DFT results

monoclinic AlAs3Ga5P3 (Pm), under biaxial strain of +3.6% in the (010) plane, other dimensions fixed; PBE0@PBE; calculated band gap 1.67 eV
monoclinic ordered Si1.5Ge0.5C (Cm), -2.4% biaxial strain parallel to (001); PBEsol; calculated band gap 0.00 eV
W2SSe3 (P2/m); PBE+D3(BJ); calculated band gap 0.82 eV
AsI3, two-dimensional structure; HSE06@PBE; calculated band gap 2.92 eV
monoclinic N6Nb4TiZr (C2), +1.6% biaxial strain parallel to (001); PBEsol; calculated band gap 0.00 eV
cubic LiTa3 (Pm-3n); PBE; calculated band gap 0.00 eV
wurtzite MgTe, under biaxial strain of +4.5% in the (10-10) plane, other dimensions fixed; HSE06; calculated band gap 2.74 eV; vs observed: unstrained MgTe (β, wurtzite, P63mc): band gap 3.49 eV (direct)
Ag2LiScCl6 (Fm-3m), at 1.5 GPa; PBE; calculated band gap 1.64 eV